DFT results

HSE06 gives As2Te2S (space group R-3m) a computed least direct gap of 1.07 eV and a computed band gap with spin-orbit coupling of 0.82 eV.